First-principles data

Crystal & Space group & System & Theory & Result & expt. \\
\hline
Sr3HgHf2ZrTiO12 & P1 & temperature: 300 & Boltzmann equation in PET-MAD, on a structure that the potential relaxed and DFT didn't & average κ$_L$ at 300 K (MLIP, BTE) 1.58 W/m·K; maximum directional lattice thermal conductivity κ$_{lat}$ at T = 300 K (BTE with MLIP force constants) 1.66 W/m·K; smallest principal value of the MLIP-based BTE lattice thermal conductivity tensor at 300 K 1.50 W/m·K; κ$_L$ anisotropy (max/min) at 300 K from the phonon BTE with an ML potential 1.11; κ$_L$,avg (300 K, isotopically pure, BTE, MLIP) 1.58 W/m·K; MLIP-predicted mean relative line width of the phonon modes at 300 K from the Peierls-Boltzmann equation 4.27 % & - \\
NO2F & Cmc21 & - & r2SCAN+rVV10 & density ρ 2.09 g/cm3; formation energy with respect to competing phases -136 meV/atom; cohesive energy (E$_{coh}$) 3.35 eV/atom & NO2F (solid): density 1.92 g/cm³ \\
BaWNF$_5$ & Cm, no. 8 & - & hybrid DFT (HSE06) & theoretical energy gap 4.8 eV & - \\
Ti$_7$GaC$_8$ & Fm$\bar{3}$m, no. 225 & - & DFT (r2SCAN) & shear modulus μ 152 GPa; tensile modulus 380 GPa & - \\
Mg2Cd4Ge2Te3Se5 & P3m1 & - & DFT (r2SCAN) & formation enthalpy -0.7 eV/atom & - \\
ordered Hf$_{0.5}$Zr$_{0.5}$O$_2$ & P$\bar{4}$m2, no. 115 & - & r2SCAN+rVV10 & highest AO figure of merit for longitudinal acoustic waves 1.31 10⁻¹⁵ s³/kg; maximum n⁷p²/(ρv) for Brillouin scattering 84.0 10⁻⁹ m² s/kg; orientation-averaged dn/dp 1.16 10⁻³ per GPa; max. stress optical coefficient (SOC) 4.41 per TPa & - \\
CaSn$_3$Te$_4$ & R3m, no. 160 & - & derived from perturbation theory for the dielectric response (r2SCAN) & refractive index for light polarised along the slowest principal axis 5.70; average transverse effective charge of tin 6.71 e & - \\
Na$_2$Ca$_3$Br$_6$Cl$_2$ & R$\bar{3}$m, no. 166 & - & r2SCAN+rVV10 & theoretical energy gap 5.3 eV & - \\